Computed values

crystal	system	functional	remark	thermochemical threshold energy at 0 K [eV]
gas-phase dissociative ionization e⁻ + Hf(MeCp)(NMe2) → Hf(MeCp) + NMe2⁺ (rearranged) + 2 e⁻	-	B2GP-PLYP-D3(BJ)//ωB97X-D3(BJ)	not checked against measurements; a ground state's spin is unsure; spin-contaminated	9.71
the gas-phase dissociative ionization e⁻ + V(O)Et3 → V(O)Et2⁺ + C2H5 + 2 e⁻	-	r2SCAN-D4//ωB97X-D3(BJ)	not checked against measurements	8.88
the gas-phase dissociative ionization e⁻ + Cu(nacnac)(SMe2) → Cu(SMe2) + nacnac⁺ (rearranged) + 2 e⁻	nacnac: N,N'-dimethyl-2,4-pentanediiminato	r2SCAN-D4//ωB97X-D3(BJ)	not checked against measurements	8.61
gas-phase dissociative electron attachment e⁻ + La(OH)(OiPr)2 → La(OH)(OiPr)⁻ + OiPr	-	r2SCAN-D4//ωB97X-D3(BJ)	not checked against measurements	4.03
gas-phase dissociative ionization e⁻ + Mo(CO)5(SMe2) → Mo(CO)5 + Me2S⁺ + 2 e⁻	-	PBE0-D3(BJ)//ωB97X-D3(BJ)	not checked against measurements	9.86
gas-phase dissociative ionization e⁻ + SbCl2(OSiMe3) → SbCl(OSiMe3)⁺ + Cl + 2 e⁻	-	ωB97M-V//ωB97X-D3(BJ)	not checked against measurements	10.97
process VCl₃(NiPr₂)(g) + e⁻ → VCl₂(NiPr₂)(g) + Cl⁺(g) + 2e⁻	-	ωB97M-V//ωB97X-D3(BJ)	not checked against measurements	16.08
gas-phase dissociative ionization e⁻ + Ti(OMe)4(NHMe2) → Ti(OMe)3(NHMe2)⁺ + OCH3 + 2 e⁻	-	ωB97M-V//ωB97X-D3(BJ)	not checked against measurements	8.64